r²SCAN run on TaNb2Ir [Ama2] finished: real part of the dielectric constant at a wavelength of 633 nm = -1.5, imaginary part of the dielectric function at 633 nm = 39
r²SCAN run on lanthanum indium oxide La₄In₂O [I4/mmm] finished: real part of the dielectric constant at a wavelength of 633 nm = -0.78, imaginary part of the dielectric function at 633 nm = 15
r²SCAN run on tungsten cobalt phosphide W₂Co₃P [P6₃/mmc] finished: real part of the dielectric constant at a wavelength of 633 nm = 2.9, imaginary part of the dielectric function at 633 nm = 24
r2SCAN+rVV10 run on ordered Sn₀.₅Ge₀.₅Se [P2₁/m] finished: real part of the dielectric constant at a wavelength of 633 nm = 17, imaginary part of the dielectric function at 633 nm = 42